| crystal | case | theory | remark | chlorine 2p3/2 electron binding energy below the Fermi level after calibration against a single experimental peak [eV] |
|---|---|---|---|---|
| clean Ir(111) | Cl atom (in ClSi; bonded to Si) of reacted SiH3Cl (split into ClSi (on Ir) and 3 × H (on Ir)), adsorption density 0.98 nm⁻² | PBEsol ΔSCF on r²SCAN+rVV10 geometries | its lab check passed, but had no case like this; other products may be lower | 199.57 |